Calculated properties

Al4PdPt3Sr2 in No. 115, neutral V_Pt (4-fold site), 30-atom cell, μ_i = μ_i(pure element) by LDA (remark: doubtful: it includes the strain energy of another functional's geometry) → formation energy 2.52 eV
GaCa2Sr in No. 123 by PET-OMat-S (machine-learned potential) → bulk modulus 22 GPa
γ-lead tetragermanate, neutral V_O (site 2 of 5), simulation box of 28 atoms by GW (G0W0@PBEsol) → theoretical widest gap near the Fermi level 3.539 eV, theoretical gap between filled and empty levels 3.539 eV
MnBaAs2O8 in No. 12 by GGA-PBEsol (remark: not the ground state) → largest spin moment on one atom 2.462 μB
AlGa3N2P2 in No. 38, Hg_Al, 1/4 substitution by r2SCAN+rVV10 (remark: doubtful) → net spin moment of the cell 0.188 μB, largest spin moment on one atom 0.025 μB
Pd4Lu3 in No. 148, Cu_Pd (site 2 of 3), 1/16 substitution by BEEF-vdW → density of states within about 0.4 eV of the Fermi level 0.513 states/eV per atom
In2CoZr6 in No. 189, Hf_Zr (13-fold site), 1/18 substitution by HSE → substitution energy 0.15 eV
In5Se6 in No. 12 by HSE → density of states within about 0.4 eV of the Fermi level 0.189 states/eV per atom